DFT results

We ran r2SCAN on neutral Va_Si in Ti2NbSi2 [P4/mbm] (pure-element reservoirs, 30-atom supercell) and found that its formation energy is 3.6 eV.